Computed values

With r2SCAN, we obtain for monoclinic GaScSrSiO6 in #14 a calculated band gap of 5.17 eV.

With r2SCAN+rVV10, we obtain for trigonal SiOS3 in #144 a calculated band gap of 1.95 eV.

With HSE06, we obtain for monoclinic NaAgAl2(CO3)2(OH)4 in #12 a calculated band gap of 5.11 eV.

Calculations on trigonal LuBaHO2 in #144 with HSEsol yield a calculated band gap of 4.74 eV.

With HSE06, we obtain for orthorhombic CuLiSiS3 in #20 a calculated band gap of 3.07 eV.

Calculations on tetragonal VZn4Mg11Se16 in #139 with r2SCAN yield a calculated band gap of 0.00 eV.

Calculations on tetragonal Al2ZnGeAs4 in #121 with DD-r2SCANH with spin-orbit coupling yield a calculated band gap of 1.55 eV.

Calculations on orthorhombic Pb4Au2Ca5 in #55 with r2SCAN yield a calculated band gap of 0.00 eV.

Calculations on orthorhombic Bi3ScBa3 in #64 with HSE06 yield a calculated band gap of 1.24 eV.

Calculations on triclinic PdMg6Te35O78 in #1 with HSE06 yield a calculated band gap of 1.30 eV.

With r2SCAN+rVV10, we obtain for InGe6Se8 in R-3 a calculated band gap of 0.00 eV.

With HSE06, we obtain for monoclinic Ag3Mg2O6As in #8 a calculated band gap of 2.19 eV.

With HSE06, we obtain for orthorhombic AlB3C3N2 in #39 a calculated band gap of 1.77 eV.

Calculations on CdCl2·H2O in C2/m with HSE06+D3 yield a calculated band gap of 1.53 eV.

Calculations on triclinic PtCdMgO4 in #1 with HSE06 yield a calculated band gap of 2.64 eV.

Calculations on tetragonal Ca3GeO5 in #130 with HSE06 yield a calculated band gap of 4.91 eV.

With r2SCAN, we obtain for monoclinic Pd12BaCs7S16 in #8 a calculated band gap of 0.00 eV.

With DD-RSH-CAM, we obtain for Na8Ti8S31 in P1 a calculated band gap of 2.53 eV.

With r2SCAN, we obtain for monoclinic Mg3LuCaLiN4 in #7 a calculated band gap of 2.79 eV.

Calculations on Th2CoSi3 in P6/mmm with r2SCAN yield a calculated band gap of 0.00 eV.

With HSE06, we obtain for orthorhombic Sn12Ge4O31S in #42 a calculated band gap of 2.14 eV.

With GW (G0W0@r2SCAN), we obtain for rock-salt BaS (start: r²SCAN) a calculated band gap of 3.90 eV. Measurements on it find a band gap of 4.0 eV.

With r2SCAN, we obtain for triclinic FeSi6P4 in #1 a calculated band gap of 1.04 eV.

Calculations on trigonal Y2CsAsTe2 in #164 with QSGW yield a calculated band gap of 1.61 eV.